{"formula": "CaNiAsN", "sg": "P4/nmm", "xc": "r2SCAN", "plasma frequency [eV]": 3.01, "v_F,rms [×10⁵ m/s]": 4.42, "ρλ [×10⁻¹⁶ Ω m²]": 25.9, "minimum plasma energy ħω_p [eV]": 0.63, "ω_p,max [eV]": 3.66, "ρλ product along the best axis [×10⁻¹⁶ Ω m²]": 17.6}